First-principles data

amorphous Ga-Zn oxide (Ga:Zn = 2:1), O atom (bonded to 3 Ga; to 3 Ga and 1 Zn without the defect; 2.96 Å from the defect) at interstitial H (charge +1; as a hydroxyl; nearest metals Ga at 2.3 Å, Ga at 2.4 Å, Ga at 2.6 Å, Ga at 3.3 Å and Ga at 3.3 Å) by LAK on r2SCAN geometries (remark: such values missed their lab check; a learned potential made the glass) -> quadrupole coupling C_Q of ¹⁷O 5.02 MHz
a-InGaO (In:Ga = 1:5), O atom (bonded to 3 Ga; 3.67 Å from the defect) at an O vacancy with two H 4.2 and 7.2 Å away (charge +2; as one H on metal and a hydroxyl; the missing O was bonded to 3 Ga; the metals nearest to the vacant site are Ga at 1.9 Å, Ga at 2.2 Å, Ga at 2.3 Å, Ga at 3.0 Å and Ga at 3.0 Å) by LAK on r2SCAN geometries (remark: such values missed their lab check; a learned potential made the glass) -> quadrupole coupling C_Q of ¹⁷O 5.05 MHz
amorphous indium gallium zinc oxide with an atomic ratio of In:Ga:Zn = 2:3:1, O atom (bonded to 2 In and 1 Ga; 1.74 Å from the defect) at interstitial H (charge -1; as a hydroxyl; nearest metals In at 2.6 Å, Ga at 2.6 Å, In at 2.7 Å, Ga at 2.8 Å and In at 2.8 Å) by r²SCAN (remark: such values missed their lab check; a learned potential made the glass; metals trap two of the electrons, and in HSE06 such forms are almost never as stable as charge +1; includes a lasting rearrangement of the glass) -> quadrupole coupling C_Q of ¹⁷O 3.65 MHz, field-gradient asymmetry η 0.68
amorphous indium gallium zinc oxide with an atomic ratio of In:Ga:Zn = 1:1:4, O atom (bonded to 2 In and 1 Ga; 3.22 Å from the defect) at an O vacancy (charge 0; the missing O was bonded to 1 In and 3 Zn; nearest metals Zn at 1.5 Å, Zn at 1.6 Å, Zn at 1.6 Å, In at 2.4 Å and Zn at 3.6 Å) by r²SCAN (remark: such values missed their lab check; a learned potential made the glass) -> quadrupole coupling C_Q of ¹⁷O 3.93 MHz, field-gradient asymmetry η 0.83
a-InZnO (In:Zn = 2:1), O atom (bonded to 2 In and 2 Zn; 2.76 Å from the defect) at an O vacancy holding two H (charge 0; as two H on metals; the missing O was bonded to 1 In and 2 Zn; nearest metals Zn at 2.0 Å, In at 2.1 Å, Zn at 2.3 Å, In at 3.4 Å and In at 3.4 Å) by LAK on r2SCAN geometries (remark: such values missed their lab check; a learned potential made the glass) -> quadrupole coupling C_Q of ¹⁷O 2.32 MHz
amorphous indium gallium zinc oxide with an atomic ratio of In:Ga:Zn = 3:2:1, O atom (bonded to 3 In and 1 Ga; 3.96 Å from the defect) at an O vacancy (charge +2; the missing O was bonded to 3 In and 1 Zn; nearest metals In at 2.3 Å, In at 2.3 Å, Zn at 2.5 Å, In at 2.5 Å and Ga at 3.4 Å) by LAK on r2SCAN geometries (remark: such values missed their lab check; a learned potential made the glass; includes a lasting rearrangement of the glass) -> quadrupole coupling C_Q of ¹⁷O -2.71 MHz
a-GaZnO (Ga:Zn = 1:1), O atom (bonded to 1 Ga and 2 Zn; 3.79 Å from the defect) at interstitial H (charge -1; as a hydroxyl; nearest metals Zn at 2.4 Å, Zn at 2.4 Å, Zn at 2.5 Å, Zn at 2.6 Å and Ga at 2.7 Å) by r²SCAN (remark: such values missed their lab check; a learned potential made the glass; metals trap two of the electrons; includes a lasting rearrangement of the glass) -> quadrupole coupling C_Q of ¹⁷O 5.35 MHz, field-gradient asymmetry η 0.77
amorphous indium gallium zinc oxide with an atomic ratio of In:Ga:Zn = 5:1:3, O atom (bonded to 2 In and 2 Zn; 3.79 Å from the defect) at an O vacancy holding two H (charge 0; as two H on metals; the missing O was bonded to 2 In and 2 Zn; nearest metals In at 2.1 Å, Zn at 2.3 Å, In at 2.4 Å, Zn at 2.6 Å and Zn at 3.7 Å) by r²SCAN (remark: such values missed their lab check; a learned potential made the glass) -> quadrupole coupling C_Q of ¹⁷O -1.77 MHz, field-gradient asymmetry η 0.45
a-InZnO (In:Zn = 1:3), O atom (bonded to 1 In and 3 Zn at 1.95 to 2.28 Å) (the lower in coupling of 2 such), quenched sample no. 5, free of defects by r2SCAN with semicore states (remark: such values missed their lab check; a learned potential made the glass) -> quadrupole coupling C_Q of ¹⁷O 2.80 MHz
a-InGaO (In:Ga = 2:1), O atom (bonded to 3 In; 3.51 Å from the defect) at an O vacancy with one H 4.4 Å away (charge +1; as H on metal; the missing O was bonded to 1 In and 2 Ga; the metals nearest to the vacant site are Ga at 2.1 Å, Ga at 2.5 Å, In at 2.7 Å, In at 3.1 Å and Ga at 3.2 Å) by HSE06 on r2SCAN geometries (remark: such values missed their lab check; a learned potential made the glass) -> quadrupole coupling C_Q of ¹⁷O 6.37 MHz
amorphous indium gallium zinc oxide with an atomic ratio of In:Ga:Zn = 2:1:1, O atom (bonded to 2 In, 1 Ga and 1 Zn; to 1 In, 1 Ga and 1 Zn without the defect; 2.54 Å from the defect) at an O vacancy with one H 3.7 Å away (charge -1; as H on metal; the missing O was bonded to 1 In, 1 Ga and 1 Zn; the metals nearest to the vacant site are In at 2.2 Å, In at 2.6 Å, Ga at 3.3 Å, Zn at 3.6 Å and Ga at 3.8 Å) by LAK on r2SCAN geometries (remark: such values missed their lab check; a learned potential made the glass; it may ionize in a larger cell; metals trap two of the electrons, and in HSE06 such forms are almost never as stable as charge +1; includes a lasting rearrangement of the glass) -> quadrupole coupling C_Q of ¹⁷O -3.26 MHz
amorphous In-Zn oxide (In:Zn = 1:5), O atom (bonded to 4 Zn; 3.60 Å from the defect) at interstitial H (charge +1; as a hydroxyl; nearest metals Zn at 2.3 Å, Zn at 2.4 Å, Zn at 2.5 Å, Zn at 2.5 Å and Zn at 2.8 Å) by HSE06 on r2SCAN geometries (remark: such values missed their lab check; a learned potential made the glass) -> quadrupole coupling C_Q of ¹⁷O -1.41 MHz
amorphous Ga-Zn oxide (Ga:Zn = 5:1), O atom (bonded to 3 Ga at 1.80 to 2.18 Å), defect-free, quenched sample 5 by LAK on r2SCAN geometries (remark: such values missed their lab check; a learned potential made the glass; the sign means little, as η is near 1) -> quadrupole coupling C_Q of ¹⁷O 4.71 MHz
amorphous indium gallium zinc oxide with an atomic ratio of In:Ga:Zn = 1:4:1, O atom (bonded to 3 Ga; 3.51 Å from the defect) at interstitial H (charge -1; as a hydroxyl; nearest metals Ga at 2.3 Å, Ga at 2.4 Å, Ga at 2.6 Å, Ga at 2.7 Å and Ga at 2.8 Å) by LAK on r2SCAN geometries (remark: such values missed their lab check; a learned potential made the glass; metals trap two of the electrons, and in HSE06 such forms are almost never as stable as charge +1; includes a lasting rearrangement of the glass) -> quadrupole coupling C_Q of ¹⁷O 3.28 MHz
a-GaZnO (Ga:Zn = 1:2), O atom (bonded to 3 Zn; to 4 Zn without the defect; 2.43 Å from the defect) at interstitial H (charge -1; as H on metal; nearest metals Zn at 1.6 Å, Zn at 1.7 Å, Ga at 2.5 Å, Zn at 2.9 Å and Zn at 2.9 Å) by HSE06 on r2SCAN geometries (remark: such values missed their lab check; a learned potential made the glass; usually not the lowest form at this charge; includes a lasting rearrangement of the glass; the sign means little, as η is near 1) -> quadrupole coupling C_Q of ¹⁷O -3.11 MHz
a-GaZnO (Ga:Zn = 1:5), O atom (bonded to 4 Zn; 1.68 Å from the defect) at interstitial H (charge +1; as a hydroxyl; nearest metals Zn at 2.3 Å, Zn at 2.4 Å, Zn at 2.4 Å, Ga at 2.6 Å and Zn at 3.1 Å) by r²SCAN (remark: such values missed their lab check; a learned potential made the glass; includes a lasting rearrangement of the glass) -> quadrupole coupling C_Q of ¹⁷O 3.15 MHz, field-gradient asymmetry η 0.82
a-InGaO (In:Ga = 1:1), O atom (bonded to 1 In and 2 Ga; 3.68 Å from the defect) at an O vacancy (charge 0; the missing O was bonded to 3 In and 1 Ga; nearest metals Ga at 1.6 Å, In at 2.1 Å, In at 2.3 Å, In at 2.6 Å and In at 3.2 Å) by LAK on r2SCAN geometries (remark: such values missed their lab check; a learned potential made the glass) -> quadrupole coupling C_Q of ¹⁷O 5.31 MHz
a-InGaO (In:Ga = 1:2), O atom (bonded to 1 In and 2 Ga; 2.44 Å from the defect) at an O vacancy (charge 0; the missing O was bonded to 3 Ga; nearest metals Ga at 1.5 Å, In at 2.2 Å, Ga at 2.8 Å, Ga at 2.9 Å and Ga at 3.4 Å) by LAK on r2SCAN geometries (remark: such values missed their lab check; a learned potential made the glass) -> quadrupole coupling C_Q of ¹⁷O -5.75 MHz
amorphous indium gallium zinc oxide with an atomic ratio of In:Ga:Zn = 10:1:1, O atom (bonded to 2 In and 1 Ga; 3.10 Å from the defect) at interstitial H (charge -1; as H on metal; nearest metals In at 1.8 Å, Ga at 2.3 Å, In at 2.9 Å, In at 2.9 Å and In at 3.7 Å) by HSE06 on r2SCAN geometries (remark: such values missed their lab check; a learned potential made the glass; usually not the lowest form at this charge) -> quadrupole coupling C_Q of ¹⁷O 5.43 MHz
amorphous indium gallium zinc oxide with an atomic ratio of In:Ga:Zn = 2:1:2, O atom (bonded to 2 In and 1 Zn; to 2 In and 2 Zn without the defect; 3.80 Å from the defect) at interstitial H (charge +1; as a hydroxyl; nearest metals Zn at 2.5 Å, Zn at 2.6 Å, In at 2.8 Å, In at 2.8 Å and In at 3.2 Å) by LAK on r2SCAN geometries (remark: such values missed their lab check; a learned potential made the glass; includes a lasting rearrangement of the glass; the sign means little, as η is near 1) -> quadrupole coupling C_Q of ¹⁷O 3.08 MHz
a-InGaO (In:Ga = 3:1), O atom (bonded to 3 In and 1 Ga; 3.46 Å from the defect) at an O vacancy holding two H (charge +2; as one H on metal and a hydroxyl; the missing O was bonded to 3 In and 1 Ga; nearest metals Ga at 2.0 Å, In at 2.1 Å, In at 2.2 Å, In at 2.4 Å and In at 3.6 Å) by r²SCAN (remark: such values missed their lab check; a learned potential made the glass) -> quadrupole coupling C_Q of ¹⁷O 2.66 MHz, field-gradient asymmetry η 0.44
amorphous indium gallium zinc oxide with an atomic ratio of In:Ga:Zn = 1:3:2, O atom (neighbours Ga at 1.82 Å (which has 4 O), Zn at 1.91 Å (4 O), Zn at 1.94 Å (4 O); 2.64 Å from the defect) at interstitial H (charge -1; as H on metal; nearest metals Zn at 1.6 Å, Ga at 1.9 Å, Ga at 2.7 Å, Zn at 2.7 Å and Zn at 3.6 Å) by HSE06 on r2SCAN geometries (remark: such values missed their lab check; a learned potential made the glass; usually not the lowest form at this charge) -> quadrupole coupling C_Q of ¹⁷O 5.23 MHz, field-gradient asymmetry η 0.81
Ga2O3 in the amorphous state, O atom (bonded to 2 Ga at 1.76 to 1.83 Å), quenched sample no. 5, free of defects by LAK on r2SCAN geometries (remark: such values missed their lab check; a learned potential made the glass) -> quadrupole coupling C_Q of ¹⁷O 5.45 MHz
amorphous In-Ga-Zn oxide (In:Ga:Zn = 1:1:2), O atom (bonded to 3 In and 1 Zn; 3.51 Å from the defect) at interstitial H (charge +1; as a hydroxyl; nearest metals Ga at 2.5 Å, In at 2.6 Å, In at 2.7 Å, Ga at 2.9 Å and Zn at 3.0 Å) by HSE06 on r2SCAN geometries (remark: such values missed their lab check; a learned potential made the glass) -> quadrupole coupling C_Q of ¹⁷O -2.65 MHz